PBEsol ΔSCF on r2SCAN+rVV10 geometries run on surface-hydroxylated m-HfO2(-111) (2.3 OH_t and 2.3 OH_br per nm²), surface Hf atom (bonded to 6 O, and to O of the adsorbate; 1.6 Å below the adsorbate-free surface's top heavy atom) beside intact adsorbed O3, coverage 0.76 per nm² (remark: its lab check passed, but had no case like this; its calibration, in a metal, may not carry over; less sure for a transition metal in a compound) finished: Hf 4f7/2 core ionization energy (relative to the vacuum level of the surface with no adsorbate, calibrated using one experimental peak) = 21.33 eV